a single Pb adatom on Rh(110); DFT (PBEsol); closest Rh separation at the energetically most favourable adsorption site: 2.82 Å; height h at the preferred adsorption site, above the top atom of the clean surface: 1.59 Å; Bader charge in the ground-state adsorption site: 0.40 e; absolute Hirshfeld spin moment of the adatom at its most stable site: 0.00 μ_B